PET-OMat-S (machine-learned potential) gives CrMoN2 (P3m1) ((0001)-plane biaxial strain: -1%) an E(ε) − E(0) of 3.590 meV per atom and an average in-plane stress (tensile positive) of -6.505 GPa.

PBE+D4 gives La2SSe2 (P-6m2) ((10-10)-plane biaxial strain: -1%) an E(ε) − E(0) of 1.461 meV per atom and an average in-plane stress (tensile positive) of -0.696 GPa.

PET-OMat-S (machine-learned potential) gives RhCo3Ni4Al8 (P4/mmm) (+1.5% shear, axes [110] and [001]) an E(ε) − E(0) of 1.059 meV per atom and a τ of 1.849 GPa.

PET-OMat-S (machine-learned potential) gives wurtzite MgTe (P63mc) (+2% biaxial strain in the (0001) plane) an E(ε) − E(0) of 5.170 meV per atom and an average in-plane stress (tensile positive) of 1.174 GPa.

MACE-MPA-0 (machine-learned potential) gives YMn3Nb3Ge6 (P6mm) ((0001)-plane biaxial strain: +1.6%) an E(ε) − E(0) of 6.549 meV per atom and an average in-plane stress (tensile positive) of 3.683 GPa.

DFT-LDA gives SnGeF8 (C2/m) (ε_[010] = -1%, uniaxial) an E(ε) − E(0) of 1.136 meV per atom and a stress along the uniaxial loading direction (positive for tension) of -3.210 GPa.

CHGNet 0.3.0 (machine-learned potential) gives NiO (R-3m) (+3.6% shear, axes [1-100] and [0001]) an E(ε) − E(0) of 2.431 meV per atom and a τ of 2.360 GPa.

PET-OMat-S (machine-learned potential) gives HfCrN (Cmmm) (+2.25% shear, axes [100] and [001]) an E(ε) − E(0) of 1.752 meV per atom and a τ of 2.014 GPa.